According to r2SCAN+rVV10, layered hexagonal AlN co-doped with 25 cat% Ca and 25 cat% Si, held flat (zero external stress, random alloy modelled by one Al₂₄Ca₁₂Si₁₂N₄₈ SQS) has a cell volume divided by the number of cation sites of 22.39 Å3 and a ratio of lattice constants c/a of 1.306.
According to r2SCAN+rVV10, the polar Pca2₁ phase of ZrO₂ with 3.12 cat.% Mg and compensating vacancies on 1.56% of O sites ((001) growth plane, 0% biaxial strain, disorder represented by a single quasi-random Zr₃₁MgO₆₃ supercell) has a cell volume divided by the number of cation sites of 33.89 Å3, an average anion off-centring along the polar direction, relative to the fluorite sites of 0.274 Å and an average in-plane normal stress, (σ_1 + σ_2)/2, tension positive of 0.0 GPa.
At the r2SCAN+rVV10 level, Gd/Ta co-substituted Pca2₁ ZrO₂ (Gd on 3.12% of cation sites, Ta on 3.12% of cation sites) (zero stress, single Zr₃₀GdTaO₆₄ SQS, homogeneous polarization switching via Pbcm, O ions crossing the cation planes) (remark: 4f levels left out) shows a transition-state volume per cation of 33.17 Å3 and a calculated band gap E_g (at the transition state) of 4.23 eV.
According to r2SCAN+rVV10, HfO₂ in the polar orthorhombic phase (space group Pca2_1, No. 29) with uncompensated V_O on 1.56% of O sites ((111) film at 0% biaxial strain, Hf32O63 cell, uniform polarization reversal with oxygen crossing the cation planes, through Pbcm) has a transition-state volume per cation of 32.36 Å3 and a calculated band gap E_g (at the transition state) of 2.47 eV.
According to r2SCAN+rVV10, (Zn, Zr)-codoped w-GaN with Zn on 8.33% and Zr on 8.33% of cation sites ((0001) growth plane, -2% biaxial strain, disorder represented by a single quasi-random Ga₄₀Zn₄Zr₄N₄₈ supercell) has a cell volume divided by the number of cation sites of 22.74 Å3, a ratio of lattice constants c/a of 1.665, a ⟨u⟩ of 0.3735 and an average in-plane normal stress, (σ_1 + σ_2)/2, tension positive of -8.4 GPa.
According to r2SCAN+rVV10, the polar Pca2₁ phase of Hf₀.₅Zr₀.₅O₂ with 6.25 cat.% Gd and compensating vacancies on 1.56% of O sites (epitaxial constraint: polar phase (001), biaxial strain -1%, orientation of lowest energy for this phase, 1 SQS, Hf₁₅Zr₁₅Gd₂O₆₃) has a cell volume divided by the number of cation sites of 33.49 Å3 and an average in-plane normal stress, (σ_1 + σ_2)/2, tension positive of -4.6 GPa.
According to r2SCAN+rVV10, ZB Al₀.₈₃Sc₀.₁₇N containing 16.7% yttrium (cation basis) (zero external stress, random alloy modelled by one Al₃₂Sc₈Y₈N₄₈ SQS) has a cell volume divided by the number of cation sites of 24.22 Å3.
According to r2SCAN+rVV10, (Li, In)-codoped w-ZnO with Li on 8.33% and In on 8.33% of cation sites (zero stress, single Zn₄₀Li₄In₄O₄₈ SQS, homogeneous polarization switching via the nonpolar h-BN-like phase) has a transition-state volume per cation of 22.83 Å3, a c/a at the transition state of 1.302 and a calculated band gap E_g (at the transition state) of 1.01 eV.
According to r2SCAN+rVV10, layered hexagonal phase of AlN with a scandium cation fraction of 50%, constrained to stay flat (epitaxially strained to the (0001) plane of the wurtzite phase at 0% biaxial strain, single Al₂₄Sc₂₄N₄₈ SQS) has a cell volume divided by the number of cation sites of 22.11 Å3, a ratio of lattice constants c/a of 1.317 and an average in-plane normal stress, (σ_1 + σ_2)/2, tension positive of -14.9 GPa.
At the r2SCAN+rVV10 level, the polar Pca2₁ phase of ZrO₂ with 3.12 cat.% Ba and compensating vacancies on 1.56% of O sites (zero external stress, random alloy modelled by one Zr₃₁BaO₆₃ SQS) shows a cell volume divided by the number of cation sites of 34.22 Å3 and an average anion off-centring along the polar direction, relative to the fluorite sites of 0.291 Å.
According to r2SCAN+rVV10, polar orthorhombic (Pca21) Hf₀.₅Zr₀.₅O₂ with Ge on 6.25% of the cation sites (-1% biaxially strained (111) film, disorder represented by a single Hf₁₅Zr₁₅Ge₂O₆₄ SQS, concerted polarization flip, polar and spacer layers exchanging roles) has a transition-state volume per cation of 33.26 Å3 and a calculated band gap E_g (at the transition state) of 4.65 eV.
At the r2SCAN+rVV10 level, polar orthorhombic (Pca21) Hf₀.₅Zr₀.₅O₂ with Si on 6.25% of the cation sites (fully relaxed at zero stress, one Hf₁₅Zr₁₅Si₂O₆₄ special quasirandom structure, uniform switching path that exchanges the polar and spacer layers) (remark: another path to the same state is lower) shows a transition-state volume per cation of 34.98 Å3 and a calculated band gap E_g (at the transition state) of 4.89 eV.
According to r2SCAN+rVV10, polar orthorhombic (Pca21) ZrO2 (stress-free, lowest unconstrained path found for polarization reversal in 32 formula units) has a transition-state volume per cation of 33.99 Å3 and a calculated band gap E_g (at the transition state) of 4.67 eV.
According to r2SCAN+rVV10, In-doped layered hexagonal ZnO with charge-compensating cation vacancies (In on 4.17%, vacancies on 2.08% of cation sites), layers held flat (zero external stress, random alloy modelled by one Zn₄₅In₂O₄₈ SQS) has a cell volume divided by the number of cation sites of 22.66 Å3 and a ratio of lattice constants c/a of 1.299.
At the r2SCAN+rVV10 level, B-doped wurtzite Al₀.₆₇Sc₀.₃₃N with B on 4.17% of cation sites (stress-free, single Al₃₀Sc₁₆B₂N₄₈ special quasirandom structure, lowest-barrier path found without constraints for polarization reversal in 48 formula units) shows a transition-state volume per cation of 23.07 Å3, a c/a at the transition state of 1.525 and a calculated band gap E_g (at the transition state) of 2.85 eV.
At the r2SCAN+rVV10 level, polar orthorhombic (Pca21) HfO₂ with Si on 6.25% of the cation sites ((001) layer under equibiaxial strain of +1%, one Hf₃₀Si₂O₆₄ special quasi-random cell, domain-wall-free switching through Pbcm with oxygen displaced across the cation layers) (remark: the polar phase is strongly distorted) shows a transition-state volume per cation of 32.95 Å3 and a calculated band gap E_g (at the transition state) of 4.58 eV.
At the r2SCAN+rVV10 level, (Be, Zr)-codoped w-AlN with Be on 8.33% and Zr on 8.33% of cation sites (zero external stress, random alloy modelled by one Al₄₀Be₄Zr₄N₄₈ SQS) shows a cell volume divided by the number of cation sites of 21.08 Å3, a ratio of lattice constants c/a of 1.579 and a ⟨u⟩ of 0.3859.
At the r2SCAN+rVV10 level, polar orthorhombic (Pca21) HfO₂ with Ti on 6.25% of the cation sites ((001) growth plane, -2% biaxial strain, disorder represented by a single quasi-random Hf₃₀Ti₂O₆₄ supercell) shows a cell volume divided by the number of cation sites of 31.93 Å3, an average anion off-centring along the polar direction, relative to the fluorite sites of 0.302 Å and an average in-plane normal stress, (σ_1 + σ_2)/2, tension positive of -10.4 GPa.
At the r2SCAN+rVV10 level, Ge-doped t-ZrO₂ (P42/nmc) at 6.25% of cation sites, with dopants filling successive neighbouring cation planes perpendicular to the polar-phase b axis (no external stress, supercell composition Zr₃₀Ge₂O₆₄) shows a cell volume divided by the number of cation sites of 33.29 Å3.
At the r2SCAN+rVV10 level, polar orthorhombic ZrO₂ containing Ce on 12.5% of the cation sites in a planar arrangement, adjacent cation planes normal to the b axis being filled in turn (σ = 0, Zr₂₈Ce₄O₆₄ cell, lowest unconstrained +P → −P path found for 32 f.u.) shows a transition-state volume per cation of 34.77 Å3 and a calculated band gap E_g (at the transition state) of 2.45 eV.
According to r2SCAN+rVV10, the P21/c monoclinic phase of HfO₂ with In dopants at 6.25% of cation sites and charge-neutralizing O vacancies at 1.56% of sites (epitaxial constraint: polar phase (001), biaxial strain +2%, orientation of lowest energy for this phase, 1 SQS, Hf₃₀In₂O₆₃) has a cell volume divided by the number of cation sites of 34.56 Å3 and an average in-plane normal stress, (σ_1 + σ_2)/2, tension positive of 0.0 GPa.
At the r2SCAN+rVV10 level, the polar Pca2₁ phase of ZrO₂ with 6.25 cat.% Ga and compensating vacancies on 1.56% of O sites (fully relaxed at zero stress, one Zr₃₀Ga₂O₆₃ special quasirandom structure, uniform switching path that exchanges the polar and spacer layers) shows a transition-state volume per cation of 33.87 Å3 and a calculated band gap E_g (at the transition state) of 4.06 eV.
At the r2SCAN+rVV10 level, layered hexagonal (held flat) Al0.75Sc0.25N with Ga on 8.33% of the cation sites (clamped to the wurtzite phase's (0001) plane at -3% biaxial strain, one quasi-random Al32Sc12Ga4N48 cell) shows a cell volume divided by the number of cation sites of 19.98 Å3, a ratio of lattice constants c/a of 1.510 and an average in-plane normal stress, (σ_1 + σ_2)/2, tension positive of -49.1 GPa.
According to r2SCAN+rVV10, the polar Pca2₁ phase of ZrO₂ with 3.12 cat.% Ca and compensating vacancies on 1.56% of O sites ((111) growth plane, +2% biaxial strain, disorder represented by a single quasi-random Zr₃₁CaO₆₃ supercell) has a cell volume divided by the number of cation sites of 34.80 Å3, an average anion off-centring along the polar direction, relative to the fluorite sites of 0.250 Å and an average in-plane normal stress, (σ_1 + σ_2)/2, tension positive of 5.9 GPa.
According to r2SCAN+rVV10, wurtzite ZnO with Mg on 50% of the cation sites ((0001) film at 0% biaxial strain, one quasi-random Zn24Mg24O48 cell, lowest unconstrained path found for polarization reversal in 48 formula units) has a transition-state volume per cation of 23.78 Å3, a c/a at the transition state of 1.604 and a calculated band gap E_g (at the transition state) of 2.43 eV.
At the r2SCAN+rVV10 level, Sc/P co-substituted Pca2₁ Hf₀.₅Zr₀.₅O₂ (Sc on 3.12% of cation sites, P on 3.12% of cation sites) (zero external stress, random alloy modelled by one Hf₁₅Zr₁₅ScPO₆₄ SQS) shows a cell volume divided by the number of cation sites of 33.57 Å3 and an average anion off-centring along the polar direction, relative to the fluorite sites of 0.257 Å.
At the r2SCAN+rVV10 level, t-phase Hf₀.₅Zr₀.₅O₂ (P42/nmc) with 6.25% Sr (cation-site basis) and 3.12% compensating O vacancies (O-site basis) (epitaxial constraint: polar phase (111), biaxial strain +2%, orientation of lowest energy for this phase, 1 SQS, Hf₁₅Zr₁₅Sr₂O₆₂) (remark: the tetragonal cell is distorted, and is tetragonal only on average) shows a cell volume divided by the number of cation sites of 34.31 Å3 and an average in-plane normal stress, (σ_1 + σ_2)/2, tension positive of 4.0 GPa.
According to r2SCAN+rVV10, Pbcn-Hf₀.₅Zr₀.₅O₂ containing 6.25 at.% V (cation basis) and 3.12 at.% N (anion basis) (zero external stress, random alloy modelled by one Hf₁₅Zr₁₅V₂O₆₂N₂ SQS) has a cell volume divided by the number of cation sites of 36.06 Å3.
At the r2SCAN+rVV10 level, zinc blende GaN co-doped with 4.17% Ca and 4.17% Hf on the cation sites (zero external stress, random alloy modelled by one Ga₄₄Ca₂Hf₂N₄₈ SQS) shows a cell volume divided by the number of cation sites of 23.37 Å3.
According to r2SCAN+rVV10, (Zn, Zr)-codoped w-AlN with Zn on 8.33% and Zr on 8.33% of cation sites ((0001) growth plane, 0% biaxial strain, disorder represented by a single quasi-random Al₄₀Zn₄Zr₄N₄₈ supercell) has a cell volume divided by the number of cation sites of 21.74 Å3, a ratio of lattice constants c/a of 1.584, a ⟨u⟩ of 0.3852 and an average in-plane normal stress, (σ_1 + σ_2)/2, tension positive of 0.0 GPa.
At the r2SCAN+rVV10 level, La,Al-codoped polar orthorhombic (Pca2_1) Hf₀.₅Zr₀.₅O₂ with La on 3.12% and Al on 3.12% of the cation sites and compensating vacancies on 1.56% of the O sites (fully relaxed at zero stress, one Hf₁₅Zr₁₅LaAlO₆₃ special quasirandom structure, uniform switching path that exchanges the polar and spacer layers) (remark: the band's highest image may be no saddle; another path to the same state is lower) shows a transition-state volume per cation of 35.94 Å3 and a calculated band gap E_g (at the transition state) of 3.93 eV.
According to r2SCAN+rVV10, orthorhombic antipolar Hf₀.₅Zr₀.₅O₂ (space group No. 61, Pbca) containing gadolinium on 18.8% of its cation sites and charge-balancing oxygen vacancies on 4.69% of its O sites (zero external stress, random alloy modelled by one Hf₁₃Zr₁₃Gd₆O₆₁ SQS) (remark: the antipolar phase is strongly distorted; a more distorted form of the stress-free antipolar phase is lower) has a cell volume divided by the number of cation sites of 34.51 Å3.